First-principles data

1. B2 NiSi (Pm-3m): PBEsol D_calc 6.527 g cm⁻³, average nearest-neighbour interatomic distance 2.429 Å, lattice parameter a 2.805 Å, avg. NN distance at the Ni site (8 neighbors) 2.429 Å; vs observed: NiSi (Pnma): density = 5.92 g/cm³